HISS gives an O vacancy holding one H in amorphous In-Ga-Zn oxide (In:Ga:Zn = 2:3:1) (mean over sites, Fermi level at the conduction band minimum, against ½O2 and ½H2) (remark: a learned potential made the glass; not checked against measurements) a formation energy at charge +1 of 3.89 eV.
DFT (r2SCAN) gives an O vacancy near the interface of SiO₂ on the polar faces of 4H-SiC (2.6 Å into the amorphous SiO2 from interface 1, the Si face, (0001), of 4H-SiC against SiO2, at a site bonded to 2 Si, Fermi level at the VBM of 4H-SiC, against O2 molecules) (remark: one site in one model; not checked against measurements) a formation energy of the defect with charge q = 0 of 5.55 eV.
DD-PBE0 gives interstitial F in amorphous In-Ga-Zn-O with an In:Ga:Zn atomic ratio of 3:1:2 (at a site where it rests at charge -1 as a fluoride ion, with F bonded to In at 2.17 Å, In at 2.26 Å, Fermi level at the conduction band minimum, against ½F2) (remark: a learned potential made the glass; not checked against measurements; one site in one model) a formation energy at charge -1 of -4.05 eV.
hybrid DFT (HSE06) predicts that O interstitial in amorphous In-Ga-O (In:Ga = 3:1) (at a site where it rests at charge 0 as a peroxide ion, with O bonded to Ga at 1.95 Å, In at 2.22 Å, and O bonded to Ga at 1.93 Å, In at 2.33 Å, Fermi level at the conduction band minimum, against ½O2) (remark: a learned potential made the glass; not checked against measurements, and a related check on crystals missed; a single hole may be bound too weakly; one site in one model) has a formation energy at charge -1 of 1.02 eV.
optB88-vdW//rev-vdW-DF2 gives acac adsorbed on Co/Si-terminated CoSi(100) (acac: acetylacetonate) (remark: the same calculation in rev-vdW-DF2 missed its lab check) a formation energy w.r.t. CH₄(g) + H₂O(g) + H₂(g) of 3.46 eV.
DFT (r2SCAN) predicts that amorphous In-Zn-O (In:Zn = 1:5) containing one interstitial H₂ molecule (mean over sites beside voids, Fermi level at the conduction band minimum, against H2 gas) (remark: a learned potential made the glass; not checked against measurements) has a formation energy of intact H₂ in charge state 0 of 0.42 eV.
r2SCAN+rVV10//rev-vdW-DF2 gives CNH₂ adsorbate on Al₃Ti(110), Al-terminated (remark: the same calculation in rev-vdW-DF2 missed its lab check) a formation energy w.r.t. CH₄(g) + NH₃(g) + H₂(g) of 1.87 eV.
optB88-vdW//rev-vdW-DF2 predicts that CH₂N adsorbate on the silicon-terminated (112) face of tetragonal-phase MoSi₂ (remark: the same calculation in rev-vdW-DF2 missed its lab check) has a formation energy w.r.t. CH₄(g) + NH₃(g) + H₂(g) of 0.90 eV.
r2SCAN+rVV10//rev-vdW-DF2 gives BF* on B-precovered Mo(110), 23.2 B nm⁻² (1.12 nm² cell) (remark: the same calculation in rev-vdW-DF2 missed its lab check on clean surfaces) a formation energy w.r.t. BH₃(g) + HF(g) + H₂(g) of -3.10 eV and a change in adsorption energy relative to the clean surface (positive = weaker binding) of -0.36 eV.
rev-vdW-DF2 predicts that Ru(101̄1) with adsorbed CH₃CH(CH₃)CH₂C(CH₃)CH₃ (remark: this method missed its lab check) has a formation energy with CH₄(g) and H₂(g) as reference states of 3.55 eV.
RPBE//rev-vdW-DF2 predicts that CH₂C(CH)N adsorbate on TaSi₂(101̄2), Si-terminated (remark: the same calculation in rev-vdW-DF2 missed its lab check) has a formation energy w.r.t. CH₄(g) + NH₃(g) + H₂(g) of 4.37 eV.
HISS predicts that F interstitial in amorphous In-Ga-O (In:Ga = 1:1) (at a site where it rests at charge -1 as a fluoride ion, with F bonded to Ga at 1.82 Å, In at 2.42 Å, Fermi level at the conduction band minimum, against ½F2) (remark: a learned potential made the glass; not checked against measurements; one site in one model; includes a lasting rearrangement of the glass) has a formation energy at charge -1 of -3.64 eV.
HISS gives interstitial Cl in amorphous In-Ga-Zn oxide (In:Ga:Zn = 4:1:1) (at a site where it rests at charge -1 as a chloride ion, with Cl bonded to In at 2.59 Å, In at 2.72 Å, In at 2.72 Å, Fermi level at the conduction band minimum, against ½Cl2) (remark: a learned potential made the glass; not checked against measurements; one site in one model) a formation energy at charge -1 of -0.99 eV.
RPBE//rev-vdW-DF2 predicts that acac adsorbed on Al/Ni-terminated NiAl(110) (acac: acetylacetonate) (remark: the same calculation in rev-vdW-DF2 missed its lab check) has a formation energy w.r.t. CH₄(g) + H₂O(g) + H₂(g) of 5.82 eV.
DFT (r2SCAN) gives vacant O site near the boundary between non-crystalline Al₂O₃ and non-crystalline InGa₃Zn₂O₈ (1.2 Å into the amorphous Al2O3 from interface 2, at a site bonded to 3 Al, Fermi level at the VBM of amorphous InGa3Zn2O8, against O2 molecules) (remark: one site in one model; a nearby site is lower; a lower state of another sort isn't counted; not converged with the cell's size; a lower structure may be missing; not checked against measurements) a formation energy of the defect with charge q = +2 of 0.02 eV.
DFT (r2SCAN) gives interstitial oxygen in amorphous InGaZnO₄ (at a site where it rests at charge 0 as a peroxide ion, with O bonded to In at 2.16 Å, In at 2.40 Å, and O bonded to Ga at 1.86 Å, In at 2.24 Å, Fermi level at the conduction band minimum, against ½O2) (remark: a learned potential made the glass; not checked against measurements, and a related check on crystals missed; a single hole may be bound too weakly; one site in one model) a formation energy at charge -1 of -0.41 eV.
optB88-vdW//rev-vdW-DF2 predicts that the NH₂ adsorbate on Ir(111) precovered with ethylcyclopentadienyl at an areal density of 1.9 nm⁻² (1.61 nm² cell) (remark: the same calculation in rev-vdW-DF2 missed its lab check on clean surfaces) has a formation energy with NH₃(g) and H₂(g) as reference states of -0.19 eV.
rev-vdW-DF2 predicts that CNH₂ on the mixed aluminum/iridium-terminated IrAl (110) surface (remark: this method missed its lab check) has a formation energy w.r.t. CH₄(g) + NH₃(g) + H₂(g) of 0.99 eV.
DD-PBE0 predicts that O interstitial in amorphous In-Zn-O (In:Zn = 2:1) (at a site where it rests at charge 0 as a peroxide ion, with O bonded to In at 2.21 Å, In at 2.27 Å, In at 2.27 Å, and O bonded to In at 2.09 Å, In at 2.36 Å, In at 2.64 Å, Fermi level at the conduction band minimum, against ½O2) (remark: a learned potential made the glass; not checked against measurements, and a related check on crystals missed; a single hole may be bound too weakly; one site in one model) has a formation energy at charge -1 of 0.33 eV.
optB88-vdW//rev-vdW-DF2 gives SiH3SiH2SiH2 adsorbed on Si-terminated C54-TiSi2(111) precovered with 17.6 Ti per nm² (1.36 nm² cell) (remark: the same calculation in rev-vdW-DF2 missed its lab check on clean surfaces; the program warned about an electronic state; an adsorbed state may be short-lived) a formation energy with SiH₄(g) and H₂(g) as reference states of -2.41 eV and a change in adsorption energy relative to the clean surface (positive = weaker binding) of -1.80 eV.
r2SCAN+rVV10//rev-vdW-DF2 predicts that Al(CH3CH(CH2)CH3)(EtCp) adsorbed on Al/Co-terminated CoAl(110) (remark: the same calculation in rev-vdW-DF2 missed its lab check; the program warned about an electronic state; the slab's lower magnetic state isn't used) has an E_form (ref. Al(s), CH₄(g), H₂(g)) of 7.24 eV.
HSE06 (relaxed in HSE06) predicts that O-site F in amorphous In-Zn mixed oxide ([In]:[Zn] = 1:3) (at an O site originally bonded to Zn at 1.95 Å, Zn at 1.98 Å, Zn at 2.01 Å, In at 2.22 Å, Fermi level at the conduction band minimum, against ½F2 and ½O2) (remark: a learned potential made the glass; not checked against measurements; one site in one model) has a formation energy at charge +1 of -0.41 eV.
DFT (r2SCAN) gives one added water molecule (whole or as two hydroxyls) in amorphous In-Ga-Zn oxide (In:Ga:Zn = 1:4:1) (at a site beside a void where it rests at charge 0 as a whole molecule, with O bonded to In at 2.31 Å, Fermi level at the conduction band minimum, against water vapour) (remark: a learned potential made the glass; not checked against measurements, and a related check on crystals missed; without dispersion; one site in one model) a formation energy at charge 0 of -0.36 eV.
RPBE//rev-vdW-DF2 predicts that CH2C adsorbed on Co/Si-terminated CoSi2(110) (remark: the same calculation in rev-vdW-DF2 missed its lab check) has a formation energy with CH₄(g) and H₂(g) as reference states of 3.06 eV.